According to DFT (PBE), AgAlMo2O8 [P2] has a calculated lowest direct bandgap of 1.088 eV.
According to PET-OMat-S (machine-learned potential), tetragonal RuCoAl$_2$ [P4/mmm] (at 6 GPa) has an average volume per atom of 12 Å^3/atom.
According to PBE+D2, trigonal ordered MoSe$_{1.5}$Te$_{0.5}$ [P3m1] (+1.2% biaxial strain in the (0001) plane) has a hole effective mass m$_h$* harmonically averaged over directions of 0.972 m₀.
At the PET-OMat-S (machine-learned potential) level, PtAuNi2Si2 [P3m1] shows a c$_{44}$ of 39.79 GPa, a VRH Poisson's ratio of 0.360, a polycrystalline longitudinal sound velocity of 4.214 km/s, a polycrystalline transverse sound velocity of 1.970 km/s and a Debye temperature from elastic constants of 272.4 K.
According to DFT-LDA, SiGe5Sb8 [Pm] has an average volume per atom of 32 Å^3/atom.
At the PBE+D3(BJ) level, orthorhombic arsenic [Cmce] shows a density of states N(E) averaged over approximately E$_F$ ± 0.2 eV of 0.088 states/eV per atom.
At the DFT (PBEsol) level, In2AlN3 [Cmc21] (+2.25% biaxial strain in the (100) plane, other dimensions held) shows an average distance from each atom to its closest neighbor of 2.008 Å, a shortest In–neighbor distance in the first coordination shell of 2.157 Å and a longest In–neighbour distance in the first coordination sphere of 2.226 Å.
At the PBE+D3(BJ) level, trigonal TiAsCl [P3m1] (-0.5% biaxial strain in the (0001) plane) shows a total energy per atom referenced to zero strain of 0.541 meV/atom and an average in-plane stress (σ$_{xx}$ + σ$_{yy}$)/2 (tensile > 0) of -0.635 GPa.
According to hybrid DFT (HSE06), cubic iron monosilicide [Fm$\bar{3}$m] (remark: not the ground state) has a net magnetic moment μ of 1.4 μB/atom. Experimentally, FeSi (phase not stated) has a saturation moment per atom of 0.1 μB (5 K, disordered alloy, per Fe atom, magnetisation measurements).
At the AM05 level, cubic potassium hexaiodorhenate [Fm$\bar{3}$m] shows a calculated E$_{gap}$ of 0.6 eV.
At the DFT (r2SCAN) level, monoclinic PtPdSi$_2$ [P2$_1$/m] (remark: without LO-TO splitting) shows an ω$_{max}$(Γ) of 396 cm^-1.
At the hybrid DFT (HSE06) level, orthorhombic InVO$_3$ [Pnma] shows a net magnetic moment μ of 0.4 μB/atom.
At the Stillinger-Weber (force field) level, a 2D slab of ordered WS$_{1.5}$Se$_{0.5}$ (+1.5% uniaxial strain along a shortest lattice vector) shows a total energy per atom referenced to zero strain of 2.383 meV/atom and a uniaxial stress as force per unit width (positive for tension) of 1.757 N/m.
According to DFT (PBE), breithauptite (nickel antimonide) has an ab-plane ρ × λ of 9.598 10⁻¹⁶ Ω m² and a bulk resistivity × MFP, c direction of 10.47 10⁻¹⁶ Ω m².
According to PBE+D3, cubic indium germanate [Fd$\bar{3}$m] (+2.4% uniaxial strain along [111], other dimensions held) has a calculated E$_{gap}$ of 0.8 eV. Experimentally, unstrained In2Ge2O7 (C2/m) has a band gap of 4.43 eV.
At the DFT-LDA level, α-Ga$_4$GeO$_8$ [C2/m] (remark: doubtful: it includes the strain energy of another functional's geometry) shows a ΔE$_f$ of -2.1 eV per atom.